First-principles data

CaCuP2 (space group Cmcm) by DFT-PBEsol -> formation energy -0.66 eV per atom
Ga1 In1 O6 W1 (space group P-42₁m, tetragonal) by mBEEF (remark: doubtful: it includes the strain energy of another functional's geometry) -> formation energy -2.03 eV per atom